Task: estimate the harmonic transition-state theory on RPBE//rev-vdW-DF2 result for the reaction Rh(C2H4)2(Cp)* → Rh(C2H4)(Cp)* + C2H4* on Rh(111) precovered with 7.6 CO per nm² (1.57 nm² surface supercell) (remark: may be too fast, as any rise to the separated fragments isn't counted; the reactant is unbound in this method, so this means little).
Answer: log10 of the forward rate constant in s⁻¹ (200 °C) -15.8, log10 of the forward rate constant in s⁻¹ (300 °C) -10.8 and log10 of the forward rate constant in s⁻¹ (400 °C) -7.2

Task: estimate the HISS + one-dimensional multiphonon theory with HSE06 coupling result for a Cl_Te center in ZnTe (spin magnetic moments of 1 and 0 μB in charge states 0 and -1, respectively) (remark: one charge is never the lowest (negative U); one vibration describes it poorly; such values missed their lab check badly, and real capture can be far faster).
Answer: direct multiphonon capture cross-section at 300 K (electron capture at charge 0) 7.6e-17 cm²

Q: What does PBEsol ΔSCF on r2SCAN geometries give for the Hf_Zr–Cl_O pair in monoclinic ZrO2 (space group P2_1/c, no. 14) (charge +1, on the O site with 3 Zr at 2.05 to 2.16 Å, atom: Hf with 6 O at 2.03 to 2.32 Å and 1 Cl at 2.42 Å, part of the defect) (remark: such values missed their lab check, which had only other elements; the frozen core may make Hf's shifts 10 to 20% too large)?
A: The core-level Hf 4f binding-energy shift (relative to Hf on Zr's site at charge 0) is 0.23 eV.

Q: What does B3LYP-D4/C-PCM with no outer waters give for aqueous-phase [Ti(C7H5O3)(OH)(H2O)3]2+ (distorted octahedral, singlet, ligand bound by 1 carboxyl O and 1 phenolic O, protonated at carboxyl O; ligand, in any protonation state: salicylate)?
A: The bond length from Ti to the ligand's phenolic O is 1.812 Å, the bond length from Ti to the ligand's carboxyl O is 2.083 Å, the bond length from Ti to hydroxide is 1.763 Å, the shortest bond length from Ti to water is 2.067 Å and the longest bond length from Ti to water is 2.092 Å.

Q: What does HSE06 hybrid DFT give for a Bi_Y center in bixbyite Y2O3 (charge -1, spin 1/2, on the Y site with 6 O at a mean 2.28 Å, about C3 symmetry, nucleus: Y with 6 O at 2.19 to 2.38 Å, 3.56 Å from the atom with the most spin, mean of 3 alike) (remark: this charge is never the stable one)?
A: The net spin on the atom (in its Voronoi cell) is 0.001 electrons, the net p spin on the atom (in its PAW sphere) is 0.002 electrons and the net d spin on the atom (in its PAW sphere) is 0.001 electrons.

Task: estimate the DD-RSH-CAM result for a Bi_Se center in wurtzite CdSe (space group P6_3mc, no. 186) (remark: this method missed its lab check on levels).
Answer: zero phonon line (hole capture at charge -1) 1.35 eV, relaxation energy (hole capture at charge -1) 0.35 eV, mean phonon energy (hole capture at charge -1) 17 meV, lower bound on the Huang Rhys factor (hole capture at charge -1) 20.0, classical barrier to nonradiative capture (hole capture at charge -1) 0.73 eV and emission peak if radiative (hole capture at charge -1) 1.01 eV

Task: estimate the RPBE on r2SCAN geometries result for Cr migration by the vacancy mechanism in TiB2 (space group P6/mmm) (on Ti's site, paired with a vacancy of Ti).
Answer: magnetic moment of Cr (at the transition state) 0 μB

Q: What does RPBE//r2SCAN+rVV10 give for the reaction O-Ta(NMe2)4* + H2O2 → O-Ta(NMe2)3(OOH)* + HNMe2 (co-reactant's ligand exchange; following O-H* + Ta(NMe2)5 → O-Ta(NMe2)4* + HNMe2; the grafted Ta is bonded to one O of the surface) on α-cristobalite SiO2(101) with 4.9 single silanols per nm² (1.63 nm² cell) (remark: r2SCAN+rVV10 missed its lab check on barriers; a lower path may exist)?
A: The activation barrier (from the adsorbed state) is 0.51 eV, the transition-state energy (relative to the separated reactants) is 0.30 eV, the reverse barrier (from the adsorbed products) is 1.33 eV and the overall barrier (largest rise from any state to a later one, desorption included) is 0.51 eV.

Task: estimate the RPBE ΔSCF on r2SCAN+rVV10 geometries result for a Cl atom (bonded to Si, and to Mo of the surface; one of 2 alike) of intact adsorbed SiCl2 on bare Mo(110) (coverage 0.89 per nm²) (remark: not checked against measurements; at best metastable, as a reacted form is lower).
Answer: core-level Cl 2p3/2 binding-energy shift (relative to Cl bonded to Si in gaseous SiCl2, after adding the adsorbate-free surface's work function) -2.69 eV

Task: estimate the r2SCAN+rVV10 result for a Nb_Sb center in stibnite Sb2S3 (space group Pnma, no. 62) (substitutional on Wyckoff letter c (multiplicity 4), sulfur coordination number 5, mean neighbour distance 2.70 Å).
Answer: distance from the Nb atom to its nearest neighbour, S (charge -2) 2.41 Å, displacement of the Nb atom from the lattice site (charge -2) 0.20 Å, distance from the Nb atom to its nearest neighbour, S (charge -4) 2.44 Å and displacement of the Nb atom from the lattice site (charge -4) 0.29 Å

Q: What does RPBE on r2SCAN+rVV10 geometries give for a metal-ferroelectric-metal stack of (001)-oriented P4mm PbTiO3 and Rh(001) electrodes at zero bias (16 cation-plane slab terminated by TiO2 at the bottom and PbO at the top, Rh electrodes (fcc) strained in-plane to the film, abrupt interfaces, single-domain polarization) (remark: not checked against measurements)?
A: The energy difference between the polarities (polarized up minus down) is -2.05 J/m².

Q: What does RPBE//r2SCAN+rVV10 give for the reaction (O)2Ti(OiPr)2* + H2O → (O)2Ti(OH)(OiPr)* + iPrOH (co-reactant's ligand exchange; following O-H* + Ti(OiPr)4 → O-Ti(OiPr)3* + iPrOH and then O-H* + O-Ti(OiPr)3* → (O)2Ti(OiPr)2* + iPrOH; the grafted Ti is bonded to two O of the surface) on hydroxylated anatase TiO2(001), with 4.7 terminal OH per nm² (1.28 nm² cell) (remark: not checked against measurements)?
A: The adsorption energy before reaction (negative if bound) is -0.06 eV, the reaction energy (from the separated reactants to the separated products) is 0.04 eV, the reaction energy (from the separated reactants to the adsorbed products, before desorption) is 0.19 eV and the desorption energy of the gaseous product is -0.15 eV.

Q: What does HSE06 at r2SCAN's lattice give for the B_Si–Al_Si pair in 3C-SiC (space group F-43m, no. 216) (3C polytype, charge state -1, point group Cs)?
A: The mean distance from B to 3 C neighbours (for the defect's B) is 1.718 Å.

Q: What does r2SCAN molecular dynamics give for a recoiling Al atom in AlF3 (α-AlF3 structure, bonded to 6 F, 176-atom cell at 0 K, kicked about 3° off [0001], 52° from pointing at a bonded neighbour, on a line that passes 1.4 Å from the F atom 1.1 Å ahead, one trajectory after a recoil of 9.09 eV)?
A: The potential energy over the perfect crystal's (at 35.54 fs) is 6.82 eV, the potential energy over the perfect crystal's (at 55.97 fs) is 7.48 eV, the potential energy over the perfect crystal's (at 80.49 fs) is 7.57 eV, the potential energy over the perfect crystal's (at 121.35 fs) is 6.83 eV and the potential energy over the perfect crystal's (at 182.65 fs) is 6.81 eV.

Task: estimate the r2SCAN meta-GGA result for a Zn atom (bonded to 4 O at 1.94 to 2.02 Å) in amorphous In-Zn oxide (In:Zn = 1:2) (defect-free, quenched sample 4) (remark: such values missed their lab check; a learned potential made the glass).
Answer: quadrupole coupling C_Q of ⁶⁷Zn 14.7 MHz and field-gradient asymmetry η 0.54

Q: What does PBEsol on HSE06 geometries give for the W_Hf–La_Hf pair in m-HfO2 (charge +2, spin 1/2, about C1 symmetry, nucleus: Hf with 7 O at 2.01 to 2.24 Å, 2.22 Å from the atom with the most spin) (remark: the isotropic part lacks core polarization)?
A: The isotropic ¹⁷⁷Hf hyperfine coupling a is -7.65 MHz and the axial ¹⁷⁷Hf hyperfine coupling b (A∥ = a + 2b) is -0.33 MHz.

Task: estimate the r2SCAN+rVV10 result for ethyl alcohol adsorbed on an uncovered gold (111) surface (intact molecule, surface coverage 0.86 nm^-2) (remark: the real surface's reconstruction is left out).
Answer: deformation energy of the surface 0.01 eV, deformation energy of the adsorbate 0.01 eV, interaction energy of the deformed adsorbate and surface -0.60 eV and nonlocal dispersion term of the adsorption energy -0.29 eV

Q: What does HISS give for Si on As's site next to a vacancy of Ga in zinc-blende GaAs (space group F-43m) (net spin 0 μB at charge -2 and 1 μB at charge -3) (remark: the pair isn't bound at some charges; this method missed its lab check)?
A: The transition level above valence band (-2/-3) is 1.34 eV and the transition level below conduction band (-2/-3) is 0.38 eV.

Q: What does binary-encounter-Bethe (BEB) theory on G0W0 levels//ωB97X-D3(BJ) give for gaseous InH2(PH3) (name: dihydrido(phosphine)indium) (remark: this method missed its lab check)?
A: The peak total electron-impact ionization cross section is 10.9 Å².

Q: What does r2SCAN meta-GGA give for aluminum at the Σ5 (001) twist grain boundary in face-centered cubic iridium (Ir substitutional site, 1.2 Å off the boundary plane, 1 solute/0.74 nm²) (remark: this method missed its lab check)?
A: The segregation energy from a substitutional site in bulk Ir (negative if bound) is -0.20 eV.

Task: estimate the r2SCAN+rVV10 result for GaN (10-10) slab, F-capped at every top Ga and H-capped at every top N, with 2.0 HF/nm² adsorbed (surface unit cell of 0.99 nm²).
Answer: mean Bader charge (added F bonded to 1 H) -0.77 e and mean F-H bond length (added F bonded to 1 H) 0.946 Å

Task: estimate the r2SCAN+rVV10 result for a lone Bi adatom at a square-microfaceted A step on Al(111) (remark: this method missed its lab check on barriers).
Answer: hopping barrier on the upper terrace 0.176 eV, hopping barrier along the step's foot 0.361 eV, barrier for descending the step by a hop, from its upper edge 0.453 eV, Ehrlich-Schwoebel barrier by a hop (descent saddle less terrace saddle) 0.227 eV, barrier for descending the step by exchange, from its upper edge 0.452 eV and Ehrlich-Schwoebel barrier by exchange (descent saddle less terrace saddle) 0.226 eV

Q: What does ωB97M-V/C-PCM//B3LYP-D4 give for H3O⁺-assisted cleavage of the Sn–O bond by HF in water for the SnF3-OSn(OH)3 cluster model of SnO2 (via initial addition of the incoming ligand to the metal, 1 M etchant as a preformed complex, 3 added explicit waters) (remark: this method missed its lab check; includes the metal's uptake of water; the metal may hold too few waters; forms with a further bridge, which can be much lower, were left out)?
A: The Gibbs energy of the reactant complex relative to the separated reactants (25 °C) is -172.1 kJ/mol, the Gibbs energy of the first transition state relative to the separated reactants (Sn-F forms and H transfer, 25 °C) is -125.0 kJ/mol, the Gibbs energy of the intermediate relative to the separated reactants (with the bond whole and a new group other than water on the metal, 25 °C) is -199.3 kJ/mol and the Gibbs energy of the second transition state relative to the separated reactants (Sn-O breaks, 25 °C) is -150.2 kJ/mol.

Q: What does r2SCAN on r2SCAN+rVV10 geometries give for a surface O atom (bonded to H and Zn, and to Al of the adsorbate; 0.2 Å above the adsorbate-free surface's top heavy atom) beside the adsorbed product of the step O-H* + AlMe2(OiPr) → O-AlMe(OiPr)* + CH4 on hydroxylated wurtzite ZnO(10-10) with 3.0 terminal OH, 3.0 bridging OH and 3.0 H2O per nm² (adsorbed at an areal density of 0.75/nm²) (remark: the product may have lower forms)?
A: The Bader charge of O (ground state) is -1.43 e and the Bader charge of O (with the core hole, counting its charge) is -0.85 e.

Task: estimate the r2SCAN+rVV10 result for the etch step *InF2 + F2(g) → *InF2-F + F (on 1 As and 1 In) (F2 splitting its F-F bond; once the site has reacted with 2 F2) on clean InAs(110) slab (surface unit cell of 1.57 nm²) (remark: not checked against measurements).
Answer: adsorption energy before reaction (negative if bound) -0.20 eV and reaction energy (from the separated reactants to the product) -5.48 eV

Task: estimate the r2SCAN meta-GGA result for interfacial W at coincident Cu(111)/3C-SiC(-1-1-1) (C-terminated) (solute replacing Cu, d = 0.6 Å from the interface plane, solute density 1/0.72 nm⁻², coincidence cell 13:9, twist 13.9°, ε(SiC) = -1.4%, -1.4%) (remark: not checked against measurements; an idealized interface, with no sites tried inside the SiC).
Answer: segregation energy from a substitutional site in bulk Cu (negative if bound) -0.52 eV

Task: estimate the r2SCAN ΔSCF on r2SCAN+rVV10 geometries result for an O atom (in C5H7O2; bonded to C, and to 3 La of the surface) of reacted acetylacetone (enol) (split into C5H7O2 (on La) and H (on O)) on clean hexagonal La2O3(0001) (adsorbed at an areal density of 0.83/nm²) (remark: not checked against measurements; other products may be lower).
Answer: initial-state part of the O 1s shift (relative to O bonded to C in gaseous Hacac) 0.38 eV

Task: estimate the r2SCAN+rVV10 on r2SCAN geometries result for an extra Sb atom in hydrogenated amorphous silicon, with 10% H (charge -1, Fermi level at mid-gap, mean over cells' lowest sites) (remark: not checked against measurements; a learned potential made the glass; the glass settled further in some cells).
Answer: solution energy (against bulk Sb) -0.16 eV and solution energy (against a free Sb atom) -2.95 eV

Task: estimate the transition-state theory with Eckart tunneling on CCSD(T)//ωB97X-D3(BJ) result for the gas-phase proton-transfer reaction BBr3 + CH3SH → BBr2SCH3 + HBr (remark: the same calculation in ωB97M-V missed its lab check on rates; its basis overbinds saddles with such heavy atoms, so the barrier is probably too low).
Answer: log10 of the rate constant in cm³ molecule⁻¹ s⁻¹ (100 °C, high-pressure limit) -21.2, log10 of the rate constant in cm³ molecule⁻¹ s⁻¹ (200 °C, high-pressure limit) -19.7, log10 of the rate constant in cm³ molecule⁻¹ s⁻¹ (300 °C, high-pressure limit) -18.7 and log10 of the rate constant in cm³ molecule⁻¹ s⁻¹ (400 °C, high-pressure limit) -18.0

Task: estimate the r2SCAN meta-GGA result for a V_Mo center in tetragonal MoSi2 (space group I4/mmm, no. 139) (remark: not checked against measurements; a lower path may exist; uses lower magnetic states in which it wasn't relaxed).
Answer: migration volume (in the basal plane) 4.9 Å³, Vineyard attempt frequency (in the basal plane) 470 THz and magnitude of the saddle's imaginary frequency (in the basal plane) 4.3 THz

Q: What does r2SCAN+rVV10 give for a surface Al atom (bonded to 3 N; 1.9 Å below the adsorbate-free surface's top heavy atom) beside intact adsorbed InMe3 on AlN(0001) with 75% F coverage relative to the top-layer Al sites (adsorbed at an areal density of 1.00/nm²) (remark: the slab has an unscreened polarization field; partly dissociated, with a bond stretched by over 18%; at best metastable, as a reacted form is lower; a bond of the surface opens)?
A: The bond length Al-N is 1.86 Å.

Q: What does r2SCAN+rVV10 give for the reaction Zr(NMe2)* + F* + HNMe2(g) → Zr(NMe2)2* + HF(g) at a top Zr atom (originally bonded to 6 F) on a-ZrF4 (surface unit cell of 1.39 nm²) (remark: not checked against measurements; a state may be metastable; one site of one small amorphous model)?
A: The reaction energy of the ligand's uptake is 1.15 eV.